Calculated properties

compound	system	theory	remark	2D stress along the M–O chain axis (+ = tension) [N/m]	σ^2D along the halogen-bridged axis (positive if tensile) [N/m]
monolayer NbOBr2 in the NbOI2 structure	at -1% biaxial strain, relaxed from a polar start	r2SCAN+rVV10	not checked against measurements	-1.27	-0.80